Simulation summary

formula  symmetry  case  theory  result  expt.
4H-silicon carbide  -  biaxial ε∥ = -3.6%, (0001) plane  GFN1-xTB (tight binding)  computed E_gap 2.16 eV  unstrained SiC (4H, P63mc): band gap 3.26 eV (indirect)
ordered HgSe0.5Te0.5  R3m  biaxial ε∥ = +3%, (11-20) plane  r2SCAN  frequency of the lowest Γ-point optical mode (negative values denote imaginary frequencies) 18.55 cm-1  -